Formula	System	Theory	Remark	min. O-Al bond distance [Å]	Maximum O–Al bond length [Å]
bare α-Al2O3(0001)	surface O atom (bonded to 5 Al; 2.2 Å below the adsorbate-free surface's top heavy atom) beside reacted Ta(NMe2)5 (split into C8H24N4Ta (on Al and O) and C2H6N (on Al)), coverage 0.73 per nm²	r2SCAN+rVV10	other products may be lower	1.87	2.15